Computed values

tetragonal AgCd2GaSe4 (I-42m, tetragonal), (110) surface plane, AgGaSe2-terminated, with Se beneath and, on the other side, Se-terminated, with 2 Cd beneath / r²SCAN+rVV10 / mean surface energy: 0.48 J/m² / mean tensile surface stress averaged over directions: 0.5 N/m
BaZnO2 (Cmcm), (100) surface, ending in BaZnO2 over BaZnO2 / r2SCAN / surface energy: 1.10 J/m²
orthorhombic MgBeO2 (Pna2_1, orthorhombic), Cl_O, at (0.11, 0.15, 0.43) on Wyckoff site 4a, growth optimized to form this defect / r²SCAN with HSE06 band edges / formation energy with Fermi level in mid gap: 0.34 eV
enargite Cu3AsS4, Va_S^{0}, 2a position, fractional coordinates 0, 0.16, 0.37, sulfur-rich environment / r2SCAN / unrelaxed formation energy: 1.86 eV / change of net moment: 0.0 μB
trigonal CaBiRuO6 (P-31c, trigonal), (2-1-12) surface plane, O-terminated, with a half layer of CaO2 and O beneath / r2SCAN / surface energy: 0.67 J/m²
tetragonal Pd5ZnP (P4/mmm, tetragonal), (100) surface plane, Pd3P-terminated, with Pd2Zn beneath / r2SCAN / work function: 4.93 eV
tetragonal AgCd2InSe4 (I-42m, tetragonal), Cd_Ag, at the defect's most favorable μ limit / r²SCAN+rVV10 with HSE06 band edges / formation energy with Fermi level at valence band top (charge +1): -0.72 eV / formation energy with Fermi level at valence band top (charge 0): 0.46 eV
VMo2O6 (P42/mnm), (001) surface, ending in VO2 over Mo and, on the other side, ending in Mo over 2 O / r2SCAN / mean surface energy: 1.60 J/m² / mean tensile surface stress averaged over directions: -0.7 N/m
PtO2 (P63mc), interstitial Cu / r²SCAN+rVV10 with HSE06 band edges (remark: further charges may be stable) / unpaired electrons (charge +1): 0.00 / unpaired electrons (charge 0): 1
α-MgAgSb, Ag_i / DD-RSH-CAM / transition level above valence band (+1/0): 0.15 eV / transition level below conduction band (+1/0): 0.00 eV
Y4C7 (P21/c), Y vacancy, site 4e at 0.12 0.04 0.38 / HSE06 / transition level above valence band (0/-1): 0.00 eV / transition level below conduction band (0/-1): 1.18 eV / transition level above valence band (-1/-2): 0.03 eV / transition level below conduction band (-1/-2): 1.15 eV / transition level above valence band (-2/-3): 0.07 eV / transition level below conduction band (-2/-3): 1.11 eV
Sc3IrO (Cmcm), (001) surface, ending in half a plane of O over Sc / r2SCAN / outer atoms move out from slab middle (O): -0.10 Å
monoclinic Ba2Cd(BO3)2 (C2/m, monoclinic), (20-1) surface plane, O-terminated, with B beneath / r2SCAN / outer atoms move out from slab middle (O): -0.65 Å
orthorhombic SrSnS3 (Pnma, orthorhombic), small electron polaron / r2SCAN (remark: no self-trapped carrier was found) / trapping energy: 0.00 eV
beta-Ga2O3 (C2/m, monoclinic), Al_Ga–S_O / HSE06 / transition level above valence band (+2/0): 1.59 eV / transition level below conduction band (+2/0): 2.60 eV
2H-WS2, Ru_i, at the defect's most favorable μ limit / r²SCAN+rVV10 with HSE06 band edges / formation energy with Fermi level in mid gap: 3.28 eV
MgZn2-type DyOs2, (0001) surface plane, Os-terminated, with Dy beneath and, on the other side, Dy-terminated, with 3 Os beneath / r2SCAN / mean surface energy: 2.27 J/m² / mean tensile surface stress averaged over directions: 0.8 N/m
monoclinic FeCr2Te4 (C2/m, monoclinic), Va_Fe^{0}, in the iron-rich limit / r2SCAN / unrelaxed formation energy: -0.54 eV / change of net moment: -3.6 μB
tetragonal BaAgTeF (P4/nmm, tetragonal), (102) surface plane, AgF-terminated, with Te beneath / r²SCAN+rVV10 / outer atoms move out from slab middle (Ag): -0.60 Å / outer atoms move out from slab middle (F): -0.11 Å
tetragonal Ag2BeSnS4 (I-42m, tetragonal), (103) surface plane, Ag-terminated, with S beneath, from the bulk band edges / HSE06 / ionization energy: 6.03 eV
tetragonal Zn3BeS4 (I-42m, tetragonal), S_Zn, 4d site at (0, 0.5, 0.25) / HSE06 / transition level above valence band (+1/0): 0.85 eV / transition level below conduction band (+1/0): 3.15 eV / transition level above valence band (0/-1): 2.17 eV / transition level below conduction band (0/-1): 1.83 eV / transition level above valence band (-1/-2): 2.22 eV / transition level below conduction band (-1/-2): 1.78 eV
cubic MgTiIrAl (F-43m, cubic), Ge_Al, at the defect's most favorable μ limit / r²SCAN with HSE06 band edges / formation energy with Fermi level in mid gap: 1.19 eV
Si, C_Si–C_Si / HSE06 / transition level above valence band (0/-1): 0.54 eV / transition level below conduction band (0/-1): 0.60 eV / transition level above valence band (-1/-2): 0.94 eV / transition level below conduction band (-1/-2): 0.20 eV
tetragonal ordered Mg0.25Cd0.75Te (I-42m, tetragonal), Va_Cd, Wyckoff position 4d (0, 0.5, 0.25), growth conditions most favorable for the defect / r²SCAN+rVV10 with HSE06 band edges (remark: further charges may be stable) / formation energy with Fermi level in mid gap: 1.33 eV